Calculated properties

Tungsten-site manganese (Mn_W) (site 3 of 3) in W7Mo [P-4m2] (3.57% Mn) was studied in PBEsol (remark: doubtful), where its net spin moment of the cell equals 0.614 μB and its largest spin moment on one atom equals 0.849 μB.